DFT results

We ran PBEsol (partly with r2SCAN force constants) + T-matrix and Boltzmann transport on Gd on C's site in 4H-SiC [P63mc] (4H polytype, quasi-cubic (k) C site, charge +2, 1 unpaired electron, Gd relaxed off the site, no free-carrier scattering, 1e20 defects/cm³, 300 K, relaxation-time approximation) (remark: the same calculation in r2SCAN missed its lab check on dopants that give free carriers; the defect's scattering is probably a little low; leaves out scattering by the defect's spin or reorientation; may not be converged in the phonon mesh; from a small supercell, whose images affect the defect strongly; rough, as its distortion may be an artifact of one k-point) and found that its 50% accumulation frequency of the lattice thermal conductivity is 4.0 THz and its MFP at the 50% point of the phonon thermal conductivity accumulation function is 82 nm.